Simulation summary

With ωB97M-V//ωB97X-D3(BJ), we obtain for the gas-phase ligand-exchange reaction MoI4 + AlH(CH3)2 → MoHI3 + Al(CH3)2I (remark: not checked against measurements) a reaction enthalpy at 298 K of -41.4 kJ/mol, a Gibbs energy of reaction at 100 °C and 1 bar of -51.0 kJ/mol, a Gibbs energy of reaction at 200 °C and 1 bar of -54.2 kJ/mol, a Gibbs energy of reaction at 300 °C and 1 bar of -57.6 kJ/mol and a Gibbs energy of reaction at 400 °C and 1 bar of -61.1 kJ/mol.

With RPBE//rev-vdW-DF2, we obtain for BH2N(C(CH3)(NCH3))(CH3) on Ru(10-15) (remark: the same calculation in rev-vdW-DF2 missed its lab check on binding energies) a harmonic free energy of adsorption at 10 Pa (200 °C) of -0.03 eV, a harmonic free energy of adsorption at 10 Pa (300 °C) of 0.30 eV and a harmonic free energy of adsorption at 10 Pa (400 °C) of 0.62 eV.

With ωB97M-V without VV10//ωB97X-D3(BJ), we obtain for gaseous RuF(OH) (name: fluoro(hydroxo)ruthenium) (remark: not checked against measurements) a mean static electronic polarizability of 5.82 Å³.

Calculations on the reaction Ru(tmm)(CO)3 → Ru(tmm)(CO)2* + CO (Ru(tmm)(CO)3 = tricarbonyl(trimethylenemethane)ruthenium) at a full inhibitor layer of butanethiol (bound by BuSH + OH* → C4H9S* + H2O; 3.0 per nm²) on hydroxylated (-111) surface of monoclinic ZrO2, with 4.5 bridging OH groups per nm² (1.33 nm² periodic slab model) with HSE06-D3(BJ)//r2SCAN+rVV10 (remark: not checked against measurements; an unconfirmed saddle) yield a transition-state energy (relative to the separated reactants) of 1.11 eV, an activation barrier (from the adsorbed state) of 2.01 eV and a shift of the transition-state energy by the inhibitor (inhibited less uninhibited surface, each at its best site) of 0.40 eV.

With r2SCAN, we obtain for an O atom (neighbours Zn at 2.00 Å (which has 4 O), In at 2.19 Å (5 O), In at 2.21 Å (4 O), In at 2.23 Å (6 O); 3.14 Å from the defect) at an O vacancy (charge +1; the missing O was bonded to 1 In and 2 Ga; nearest metals Ga at 1.8 Å, In at 1.9 Å, Ga at 2.9 Å, In at 3.0 Å and Zn at 3.3 Å) in amorphous In-Ga-Zn oxide (In:Ga:Zn = 4:2:3) (remark: a learned potential made the glass; this form is never the stable one in HSE06) a net s spin on the atom (in its PAW sphere) of 0.004 electrons and a net p spin on the atom (in its PAW sphere) of 0.052 electrons.

Calculations on the reaction SiH3CH3(g) → SiH3* + CH3* (dissociative adsorption) at two neighbouring atoms of a step's edge (bare Si and bare Si) on stepped silicon (001)-(2×1) surface, nonrebonded SB edge structure, all other surface sites capped by H (4.73 nm² simulation cell) with r2SCAN+rVV10 yield a zero-point correction to the activation barrier (from the adsorbed state) of -0.03 eV, a zero-point correction to the transition-state energy (relative to the separated reactants) of -0.01 eV, a zero-point correction to the adsorption energy before reaction of 0.02 eV and a zero-point correction to the reaction energy (from the separated reactants to the product) of 0.04 eV.

Calculations on an isolated neutral Fe–Cu atom pair (lowest state identified, negative values mean the copper end is negative) with scalar-relativistic r2SCAN yield a dipole moment (0.25 Å apart) of -0.94 D, a dipole moment (0.3 Å apart) of -2.85 D, a dipole moment (0.35 Å apart) of -1.98 D, a dipole moment (0.4 Å apart) of -0.66 D, a dipole moment (0.45 Å apart) of -1.77 D and a dipole moment (0.5 Å apart) of -1.40 D.

With rev-vdW-DF2 with HSE06 band edges, we obtain for a cadmium atom occupying an indium lattice site in bixbyite In2O3 (Wyckoff 24d, CN = 6 (O), d_avg = 2.19 Å, μi = μi(elemental phase)) (remark: a lower state may be missing; not checked against measurements) a formation energy with Fermi level in mid gap of 2.98 eV and a most stable charge with Fermi level in mid gap of -1 e.

Calculations on an O atom (bonded to 2 In and 1 Ga; 3.76 Å from the defect) at an O vacancy holding one H (charge +1; as H on metal; the missing O was bonded to 2 Ga and 1 Zn; nearest metals Ga at 1.8 Å, Ga at 2.1 Å, Zn at 2.7 Å, In at 3.6 Å and In at 3.9 Å) in amorphous InGaZnO4 with a low mass density of 5.24 g cm⁻³ with r2SCAN (remark: not checked against measurements; a learned potential made the glass; without the cell's charged background, about 0.2 eV higher per unit of positive charge; with the core hole its sign may differ) yield an initial-state O 1s binding-energy shift (relative to its element's mean in the defect-free film) of -0.02 eV and an initial-state O 1s binding-energy shift (relative to the same atom without the defect) of 0.00 eV.

With r2SCAN+rVV10, we obtain for substitutional Ti_Hf defect at the (100) 180° domain wall of Pca2_1 HfO2 (tetragonal motif maintained across the boundary, polar layers not offset, defect with charge 0 at (0, 0, 0) in the paraelectric parent cell, 51 Å² of boundary per defect) a shortest bond of Ti (at its best place at the wall) of 1.86 Å, a Bader charge of Ti (at its best place at the wall) of 2.35 e, a shortest bond of Ti (in its preferred domain) of 1.85 Å and a Bader charge of Ti (in its preferred domain) of 2.36 e.

With r2SCAN, we obtain for a complex of one oxygen vacancy and one added hydrogen atom near the boundary between an amorphous Al2O3 film and bixbyite-phase In2O3(001) (5.2 Å into the a-Al2O3 from interface 1) (remark: one site in one model; shallow levels aren't counted; the passivant doesn't stay bonded at the defect; includes a wider rearrangement of the stack) a stable charge across the gap of bixbyite In2O3 of 3 e.

Calculations on the aqueous oxidation of the Si-Si bond of SiH(GeH3)2-SiH3 (a cluster model of SiGe) by HO2⁻ (3 further explicit waters, etchant at 1 mol/L, multistep oxidation) with r2SCAN-D4/SMD//B3LYP-D4 (remark: this method missed its lab check) yield a Gibbs energy barrier at 25 °C (largest rise from the reactants or any minimum reached first) of 37.4 kJ/mol and a log10 of the Eyring rate per bond in s⁻¹ (25 °C, 1 mol/L of etchant) of 6.2.

With r2SCAN, we obtain for C trapped at a vacancy of Co in CoAl (Pm-3m) (C next to 1 Co and 4 Al) (remark: run without spin, though r2SCAN would give the crystal moments) a vibrational energy ħω of C in the fixed host (lowest of three modes) of 41 meV, a vibrational energy ħω of C in the fixed host (middle of three modes) of 67 meV and a vibrational energy ħω of C in the fixed host (highest of three modes) of 67 meV.

With ωB97X-D3(BJ), we obtain for gaseous SiHBr3⁺ (doublet, cation of: tribromosilane) a Si-H distance of 1.461 Å, a shortest Si-Br distance (center to ligand) of 2.123 Å, a longest Si-Br distance (center to ligand) of 2.244 Å, a smallest Br-Si-Br angle of 80 degrees, a largest Br-Si-Br angle of 115 degrees and a smallest Br-Si-H angle of 112 degrees.

Calculations on CH2CHCHCH2 adsorbed on Si-terminated C54-TiSi2(111) with r2SCAN+rVV10//rev-vdW-DF2 (remark: the same calculation in rev-vdW-DF2 missed its lab check on binding energies) yield a harmonic free energy of adsorption at 10 Pa (200 °C) of 0.01 eV, a harmonic free energy of adsorption at 10 Pa (300 °C) of 0.29 eV and a harmonic free energy of adsorption at 10 Pa (400 °C) of 0.57 eV.

With rev-vdW-DF2//r2SCAN+rVV10, we obtain for AlCl3 adsorbed on a full inhibitor layer of butanethiol (bound by BuSH → C4H9* + S* + ½ H2; 2.7 per nm²), less one molecule per cell, on clean W(110) (1.48 nm² periodic slab model) (remark: not checked against measurements) a molecular adsorption energy (negative if bound) of -2.33 eV.

With r2SCAN+rVV10, we obtain for a silicon atom occupying a selenium lattice site in 2H-WSe2 a Bader charge of the Si atom (defect charge 0) of 0.26 e, a Bader charge of the Si atom (defect charge -1) of 0.07 e and a Bader charge of the Si atom (defect charge -2) of -0.05 e.

With PBE0-D3(BJ), we obtain for gaseous La(NHMe)3 a La-N distance (centre to ligand) of 2.270 Å, an intrinsic atomic orbital charge on the central La of 1.13 e and a Bader charge on the central La of 2.02 e.

Calculations on SiClN(C(CH3)(NCH(CH3)2))(CH(CH3)2)* → iPr-amd* + SiCl* on the Co/Si-terminated CoSi(100) surface (iPr-amd: N,N'-diisopropylacetamidinate) with harmonic transition-state theory on RPBE//rev-vdW-DF2 yield a log10 of the forward rate constant in s⁻¹ (200 °C) of 10.2, a log10 of the forward rate constant in s⁻¹ (300 °C) of 10.6, a log10 of the forward rate constant in s⁻¹ (400 °C) of 10.9 and a log10 of the backward rate constant in s⁻¹ (300 °C, per site at unit coverages) of 6.3.

Calculations on a C atom (in C2H5O3Zn; bonded to 2 H, O and C) of the adsorbed product of the step O-ZnEt* + O3 → O-Zn(CH2CH2-OOOH)* (earlier: ZnEt2 binds at O-H and loses Et as C2H6) on hydroxylated wurtzite ZnO(0001) (5.6 bridging OH/nm²) (θ = 0.92 nm⁻²) with r2SCAN+rVV10 (remark: the slab has an unscreened polarization field; the product may have lower forms) yield a bond length C-H of 1.09 Å, a bond length C-O of 1.46 Å, a bond length C-C of 1.51 Å and a height above the adsorbate-free surface's top heavy atom of 2.7 Å.

Calculations on the gas-phase dissociative electron attachment e⁻ + Mg(NEtMe)(OH) → Mg(NEtMe) + OH⁻ with r2SCAN-D4//ωB97X-D3(BJ) (remark: not checked against measurements) yield a thermochemical threshold energy at 0 K of 2.89 eV.

Calculations on a surface Hf atom (bonded to 6 O, and to N of the adsorbate; 3.3 Å below the adsorbate-free surface's top heavy atom) beside intact adsorbed NF3 on amorphous HfO2 with 6.7 OH per nm² (coverage 0.84 per nm²) with r2SCAN ΔSCF on r2SCAN+rVV10 geometries (remark: its lab check passed, but had no case like this; one small patch, and a learned potential made the glass; its calibration, in a metal, may not carry over; less sure for a transition metal in a compound) yield a core-level Hf 4f7/2 binding energy (from the vacuum level of the adsorbate-free surface, calibrated to one measured line) of 20.80 eV.

With optB88-vdW//r2SCAN+rVV10, we obtain for an inhibitor layer of butanethiol (bound by BuSH → C4H9S* + ½ H2) on (110)-oriented Mo with a (2×1) superstructure of O in threefold hollows (one O per two surface Mo atoms) (1.82 nm² periodic slab model) (remark: r2SCAN+rVV10 missed its lab check on layers' densities and losses) a saturation coverage (until sites run out or further molecules gain over 1.3 eV less than the first) of 5.0 molecules per nm².

Calculations on the reactant complex of the gas-phase protolysis MoH2Cp2 + HCOOH → MoH2(HCOO)Cp + CpH (singlet spin state) with r2SCAN-D4//ωB97X-D3(BJ) (remark: not checked against measurements) yield an enthalpy at 298 K relative to the separated reactants of -39.4 kJ/mol.